{"compound": "V_O near the a-Al2O3/a-InGaZn4O7 interface", "system": "mixed Ga/Zn coordination (1 Ga, 3 Zn), 5.0 Å inside a-InGaZn4O7 from interface 1", "method": "HSE", "remark": "one site in one model; includes a wider rearrangement of the stack; a lower structure may be missing; this method missed its lab check", "U_eff = E(q+1) + E(q−1) − 2E(q) at q = +1 [eV]": -1.32}
{"compound": "adsorbate-free Ru(0001)", "system": "reaction SiMe3* → SiMe2* + Me* (further dissociation; following SiMe3(NMe2) → SiMe3* + NMe2*; the grafted Si is bonded to three Ru of the surface), 1.01 nm² supercell", "method": "RPBE//r2SCAN+rVV10", "remark": "not checked against measurements", "activation energy barrier (Ea) [eV]": 0.23, "reverse activation barrier Ea(rev) [eV]": 0.29}
{"compound": "tungsten nickel phosphide (WNiP)", "space_group": "P-62m, #189", "system": "structure optimized with r2SCAN", "method": "HSE", "average carrier speed at the Fermi level [×10⁵ m/s]": 3.25}
{"compound": "CH3CH(CH3)CH3 adsorbed on the Si-terminated (112) surface of tetragonal WSi2", "method": "r2SCAN+rVV10//rev-vdW-DF2", "remark": "the same calculation in rev-vdW-DF2 missed its lab check", "binding energy to the surface (negative if bound) [eV]": -0.41, "energy of formation from CH4(g) and H2(g) [eV]": 1.75}
{"compound": "polar orthorhombic (Pca21) ZrO2 with Y on 6.25% of the cation sites, Ti on 3.12% of the cation sites and compensating vacancies on 1.56% of the O sites", "system": "stress-free, one quasi-random Zr29Y2TiO63 cell", "method": "r²SCAN", "remark": "not checked against measurements", "one third of the trace of the optical dielectric tensor": 4.99}
{"compound": "IGZO (InGaZnO4)", "space_group": "P2/m, #10", "system": "Li_Zn–Sn_In center, ordered cation sublattice, most stable configuration taken separately for each charge state", "method": "DD-r2SCAN", "remark": "the pair may not be bound; the supercell may bias an open shell's anisotropy; not checked against measurements", "strain derivative of the defect formation energy, dE_f/dε, for biaxial tension in the (001) plane, q = +1, EF at the VBM [meV/%]": 81, "formation energy strain slope, uniaxial tension ∥ [100], q = +1, EF − E_VBM = 0 [meV/%]": 21}
{"compound": "hydroxylated wurtzite ZnO(0001), with 5.6 bridging OH per nm²", "system": "C atom (in C2H6Al; bonded to 3 H and Al; C-Al 1.96 Å) of reacted AlMe2Cl (split into C2H6Al (on O) and Cl (on Zn)), coverage 0.92 per nm²", "method": "PBEsol ΔSCF on r2SCAN+rVV10 geometries", "remark": "its lab check passed, but had no case like this; the slab has an unscreened polarization field; the slab's own field lowers the top's lines by roughly 0.2 eV against the substrate's; other products may be lower", "binding energy Eb of the carbon 1s level with respect to the vacuum level of the surface without adsorbates (calibrated to one measured line) [eV]": 286.43}
{"compound": "the gas-phase ion-pair formation e⁻ + AlCl2(NMe3) → AlCl2⁻ + NMe3⁺ + e⁻", "method": "PBE0-D3(BJ)//ωB97X-D3(BJ)", "remark": "not checked against measurements", "thermodynamic energy threshold E_thr at 0 K [eV]": 6.75}
{"compound": "2H-aluminum nitride", "system": "O_N–Va_Al center, lowest-energy configuration for each charge state", "method": "HSE", "remark": "the spin is unsure; not checked against measurements", "ΔEf (q = 0) at a hydrostatic volume change ΔV/V0 = -1.5% [meV]": 38, "ΔEf (q = 0) at a hydrostatic volume change ΔV/V0 = +1.5% [meV]": -53, "formation enthalpy change of the defect in charge state 0 with -2% equibiaxial strain in the (001) plane [meV]": 68, "formation enthalpy change of the defect in charge state 0 with +2% equibiaxial strain in the (001) plane [meV]": -182, "ΔE_form (-1% strain, uniaxial stress ∥ [100], q = 0, most stable orientation) [meV]": -12, "ΔE_form (+1% strain, uniaxial stress ∥ [100], q = 0, most stable orientation) [meV]": -42}
{"compound": "loss of chlorine from Al(CH3CH(CH2)CH3)3Cl* to form Al(CH3CH(CH2)CH3)3* and Cl* on aluminum-terminated RuAl(100)", "method": "rev-vdW-DF2", "remark": "this method missed its lab check", "activation energy from the adsorbed reactant [eV]": 0.85}
{"compound": "amorphous SiO2 surface bearing 4.1 OH groups per nm²", "system": "reaction C8H11O2Si* + H* → C6H6 + C2H6O2Si* at a full inhibitor layer of trimethoxy(phenyl)silane (bound by SiPh(OMe)3 + H* → SiC8H11O2* + CH4O; 2.1 per nm²), surface cell area 1.45 nm²", "method": "transition-state theory on ωB97M-V//r2SCAN+rVV10", "remark": "r2SCAN+rVV10 missed its lab check on layers' densities and losses; one patch of a glass that a learned potential made; the slab has a lower form", "Arrhenius Ea of the forward reaction at 250 °C [eV]": 1.81, "log10 of the forward rate constant in s⁻¹ at 250 °C": -5.0, "log10 of the back-reaction rate constant in s⁻¹ at 250 °C": -15.3, "Arrhenius activation energy for product desorption into the gas phase at 250 °C [eV]": 0.40, "base-10 logarithm of the product desorption rate constant in s⁻¹ at 250 °C": 11.0}
{"compound": "MgO", "space_group": "Fm-3m", "system": "Li on Mg's site next to a vacancy of Mg, in its lowest form at each charge", "method": "HSEsol", "remark": "the pair may not be bound; the supercell may bias an open shell's anisotropy; not checked against measurements", "minimum dE_f/dε over defect orientations for biaxial tensile strain in the (001) plane, q = -2, EF at the VBM [meV/%]": -79, "(dE_f/dε_∥)_max over orientations, (001) biaxial strain, tension positive, q = -2, EF = E_VBM [meV/%]": -54, "rate of change of the formation energy with uniaxial-stress tensile strain along [110], q = -2, Fermi energy at the valence band edge, lowest value over orientations [meV/%]": -47, "formation energy change per unit tensile strain under [110] uniaxial stress, highest value over orientations, q = -2, EF at the valence band maximum [meV/%]": -6}
{"compound": "Ga2O3 in the amorphous state", "system": "Ga atom (bonded to 4 O; 3.69 Å from the defect) at an O vacancy (charge +2; the missing O was bonded to 3 Ga; nearest metals Ga at 2.1 Å, Ga at 2.4 Å, Ga at 3.0 Å, Ga at 3.2 Å and Ga at 3.5 Å)", "method": "r²SCAN", "remark": "not checked against measurements; a learned potential made the glass; the structure isn't a minimum in HSE06; includes a lasting rearrangement of the glass; without the cell's charged background, about 0.2 eV higher per unit of positive charge; with the core hole its sign may differ", "initial-state Ga 1s core-level shift (CLS) from the mean Ga binding energy in the defect-free film [eV]": -0.02, "Ga 1s BE shift (initial state only, same atom, defective minus pristine) [eV]": 0.08}
{"compound": "O vacancy with added 2 F near the interface of SiO2 on the polar faces of GaN", "system": "0.7 Å deep in a-SiO2 on Ga-face GaN (0001), interface 1", "method": "r²SCAN", "remark": "one site in one model; not checked against measurements", "EB (positive = exothermic binding) from 2 atomic F, same charge 0 on both sides of the reaction [eV]": 11.23, "binding energy (positive if bound) relative to 2 free F atoms (Fermi level at the VBM of GaN) [eV]": 8.88, "binding energy (positive if bound) relative to 2 free F atoms (Fermi level at mid-gap of GaN) [eV]": 11.23, "binding energy (positive if bound) relative to 2 free F atoms (Fermi level at the CBM of GaN) [eV]": 11.23}
{"compound": "polar orthorhombic HfO2 (space group 29) with cation-site Y at 18.8% and compensating O vacancies on 4.69% of the O sublattice", "system": "zero stress, one Hf26Y6O61 special quasirandom structure (SQS)", "method": "r²SCAN", "remark": "the polar phase is strongly distorted", "lattice parameter a [Å]": 5.223, "b-axis lattice parameter [Å]": 5.107, "c [Å]": 5.133}
{"compound": "wurtzite gallium nitride", "system": "P_N–P_N center, charge state 0", "method": "r²SCAN", "remark": "such values missed their lab check", "defect-induced change in the 1s binding energy of one nitrogen atom 2.9 Å from the center of the defect (initial-state model, relative to the perfect crystal) [eV]": -0.08, "N 1s BE(defective) − BE(pristine), initial state only, 4-atom mean for the lower-valued of 2 kinds of site at 4.3 Å from the defect centre [eV]": -0.03, "nitrogen 1s initial-state chemical shift in binding energy, referenced to the perfect lattice and averaged over the 2 atoms in the higher-valued of 2 distinct sets lying 4.3 Å from the centre of the defect [eV]": 0.02, "defect-induced change in the 1s binding energy of one nitrogen atom 4.9 Å from the center of the defect (initial-state model, relative to the perfect crystal) [eV]": -0.05}
{"compound": "HfZrO4", "space_group": "Pc", "system": "W on Hf's site, net spin 1 μB at charge +1 and 2 μB at charge 0", "method": "r²SCAN", "ΔQ (+1/0) [amu^½ Å]": 1.50, "largest atomic displacement between the +1 and 0 charge states [Å]": 0.10}
{"compound": "F adatom on amorphous HfO2 with 6.7 OH/nm²", "system": "adsorbate surface density 0.84 × 10¹⁸ m⁻²", "method": "r2SCAN+rVV10", "remark": "one small patch, and a learned potential made the glass", "length of the shortest adsorbate-to-surface F-Hf bond [Å]": 1.97}
{"compound": "the gas-phase dissociation Rh(CO)(CNMe)⁺ → Rh(CNMe)⁺ + CO", "system": "CNMe: methyl isocyanide", "method": "ωB97M-V//ωB97X-D3(BJ)", "remark": "not checked against measurements; a ground state's spin is unsure", "dissociation energy (T = 0 K) [eV]": 1.26}
{"compound": "N vacancy near the pseudomorphic Al0.25Ga0.75N/GaN(0001) interface", "system": "1.6 Å into the Al0.25Ga0.75N from interface 2, the N face, (000-1), of GaN against Al0.25Ga0.75N, at a site bonded to 1 Al + 3 Ga", "method": "HSE", "remark": "one site in one model; a metastable level; this method missed its lab check", "vertical transition level relative to the valence band maximum of GaN, q = +3 → +2 [eV]": 1.51, "Franck-Condon shift in the final state of the +3 → +2 charge transition [eV]": 1.01, "vertical transition level relative to the valence band maximum of GaN, q = +2 → +3 [eV]": -0.40, "Franck-Condon shift in the final state of the +2 → +3 charge transition [eV]": 0.90, "ΔQ (+3/+2) [amu^½ Å]": 3.9}
{"compound": "the gas-phase reaction Hf(nPr)4 → Hf(nPr)3 + nPr", "method": "r2SCAN-D4//PBE0-D3(BJ)", "remark": "not checked against measurements", "bond dissociation enthalpy at 298 K [kJ/mol]": 296.0}
{"compound": "transition state of the gas-phase abstraction Ir(acac)(cod) + OH → Ir(CH3C(O)CHC(CH2)O)(cod) + H2O", "system": "doublet path; acac: acetylacetonate, cod: 1,5-cyclooctadiene", "method": "ωB97X-D3(BJ)", "C···H separation in the bond undergoing cleavage [Å]": 1.49, "MBO(C–H) for the breaking bond": 0.45, "distance between the O and H atoms of the bond being made [Å]": 1.21, "Mayer bond index for the forming O-H bond": 0.48}
{"compound": "SOBr⁻ formation by electron attachment to gas-phase SOBr2 with loss of a neutral bromine atom", "method": "ωB97M-V//ωB97X-D3(BJ)", "remark": "not checked against measurements; a ground state's spin is unsure", "thermodynamic energy threshold E_thr at 0 K [eV]": -0.52}
{"compound": "gas-phase DEA channel CuCl(CO) + e⁻ → CuCl⁻ + CO", "method": "PBE0-D3(BJ)//ωB97X-D3(BJ)", "remark": "not checked against measurements", "thermodynamic energy threshold E_thr at 0 K [eV]": 0.43}